Calculated properties

At the r²SCAN+rVV10 level, OsBr2Cl2 (space group Cmmm) shows an electron effective mass along a of 2.0 mₑ, an electron effective mass along the c axis of 2.8 mₑ and a b-axis electron effective mass of 6.3 mₑ.
According to DFT (r2SCAN), ordered Mg0.5Zn0.5Ag (space group I-4m2) has a ρλ figure of merit along the worst transport axis of 16.4 ×10⁻¹⁶ Ω m².
At the r²SCAN+rVV10 level, KTa2Te4 (space group C2/m) shows an interband part of Im ε(ω) at a photon energy of 0.5 eV of 7.4, an interband part of Im ε(ω) at a photon energy of 0.75 eV of 19, an interband part of Im ε(ω) at a photon energy of 1 eV of 10, an interband part of Im ε(ω) at a photon energy of 1.25 eV of 5.8, an interband part of Im ε(ω) at a photon energy of 1.5 eV of 5.4 and an interband part of Im ε(ω) at a photon energy of 2 eV of 6.5.
According to DFT (r2SCAN), BaMnGe (space group P4/nmm) has an interband part of Im ε(ω) at a photon energy of 3 eV of 11 and an interband part of Im ε(ω) at a photon energy of 5 eV of 7.2.
According to r²SCAN+rVV10, CsSrDyBr6 (space group P-31c) has an average electron effective mass of 7.70 mₑ.
According to DFT (r2SCAN), Ti5Ge3N (space group P63/mcm) (remark: metallic, and in good metals electrons carry most of the heat) has an electronic heat conductivity λe at 300 K by the Wiedemann–Franz–Lorenz law of 11 W m⁻¹ K⁻¹, a Pugh ratio (K/G) of 1.43, a longitudinal speed of sound of 7.09 km/s, a vt of 4.27 km/s, a Debye velocity of 4.72 km/s, a ΘD of 581 K and a lower limit of lattice thermal conductivity of 1.5 W m⁻¹ K⁻¹.
At the DFT (r2SCAN) level, LaRu2CP (space group Cmcm) (remark: metallic, and in good metals electrons carry most of the heat) shows a Pugh ratio (K/G) of 2.31, a longitudinal speed of sound of 5.93 km/s, a vt of 3.11 km/s, a Debye velocity of 3.48 km/s, a ΘD of 414 K and a lower limit of lattice thermal conductivity of 1.1 W m⁻¹ K⁻¹.
At the DFT (r2SCAN) level, Zn4OF6 (space group P42/nmc) shows an enthalpy of formation of -2.4 eV per atom.
According to DFT (r2SCAN), HfNi9Ga2 (space group P4/mmm) has a net magnetization of 0.1 Bohr magnetons per atom.
According to DFT (r2SCAN), Ti2(PO4)2(SeO4) (space group Cc) has a mean atoms-in-molecules (AIM) basin volume for Ti of 6.8 Å3, a mean atoms-in-molecules (AIM) basin volume for P of 2.8 Å3, a mean atoms-in-molecules (AIM) basin volume for Se of 8.0 Å3 and a mean atoms-in-molecules (AIM) basin volume for O of 16.0 Å3.
At the DFT (r2SCAN) level, IrCuZn4 (space group Cmcm) shows a Cu–Zn nearest-neighbor distance of 2.43 Å and an Ir–Zn nearest-neighbor distance of 2.59 Å.
At the DFT (r2SCAN) level, Li2CuPdF6 (space group P1) shows a cell volume per atom of 11 Å³ per atom.